Computed values

compound; system; theory; remark; bond dissociation enthalpy, ΔH_298 [kJ mol⁻¹]
gas-phase reaction Ru(dmpd)2 → Ru(dmpd) + dmpd; dmpd: 2,4-dimethylpentadienyl; r²SCAN-D4//PBE0-D3(BJ); not checked against measurements; 444.6